formula	space group	system	method	shortest Cl-Ni distance [Å]
cubic Ni3Si	Pm-3m, No. 221	chlorine at an interstitial site, another low site, Cl next to 6 Ni, host Ni displaced off the lattice sites, 1.15 Å from the nearest ideal Ni site	r2SCAN meta-GGA	1.98